First-principles data

freestanding (001)-oriented Hf<sub>0.5</sub>Zr<sub>0.5</sub>O<sub>2</sub> thin film 12 cation layers thick, cut from the ferroelectric orthorhombic Pca2_1 phase, clean slab, c as the polar axis, Hf layers alternating with Zr layers, sides named by the initial, as-cut polarization by r²SCAN+rVV10 (remark: not checked against measurements; the film left that phase as it relaxed, and what it became depends on the search) => mean cation q<sub>Bader</sub> (cation layer 7 from the +P face) 2.66 e, mean cation q<sub>Bader</sub> (cation layer 8 from the +P face) 2.66 e, mean cation q<sub>Bader</sub> (cation layer 9 from the +P face) 2.66 e, mean cation q<sub>Bader</sub> (cation layer 10 from the +P face) 2.66 e, mean cation q<sub>Bader</sub> (cation layer 11 from the +P face) 2.66 e, mean cation q<sub>Bader</sub> (cation layer 12 from the +P face) 2.59 e
freestanding (101)-oriented ZrO<sub>2</sub> thin film 8 cation layers thick, cut from the ferroelectric orthorhombic Pca2_1 phase, polar axis ∥ c, adsorbate-free by r²SCAN+rVV10 (remark: not checked against measurements; it may have no barrier to the lower form; only metastable) => mean cation q<sub>Bader</sub> (cation layer 7 from the +P face) 2.66 e, mean cation q<sub>Bader</sub> (cation layer 8 from the +P face) 2.60 e